[r2SCAN] TlLiSSe (space group C2), chlorine substituting for sulfur (Cl_S), on 1 of 10 sublattice sites (remark: doubtful: the cell may not be fully relaxed): calculated largest energy gap near the Fermi level = 1.239 eV
[r2SCAN] V3TiC2Ge2 (space group P3m1), arsenic substituting for germanium (As_Ge) (6-fold site), on 1 of 8 sublattice sites: cell parameter a = 3.039 Å, lattice parameter c = 12.10 Å, average of the 6 shortest interatomic distances from the doping site = 2.559 Å, relative variation of the volume per atom = 0.076 %
[PBEsol+DMFT] Ni6Sb (space group P4/mmm), cobalt substituting for nickel (Co_Ni) (site 2 of 3), on 1 of 24 sublattice sites: maximum long-time d-shell magnetic moment in the paramagnetic phase = 1.350 Bohr magnetons, maximum equal-time d-shell moment = 1.770 Bohr magnetons
[r2SCAN] Sn2Fe4U (space group P4_2/mnm) (remark: doubtful): net magnetic moment μ = 1.0 Bohr magnetons per atom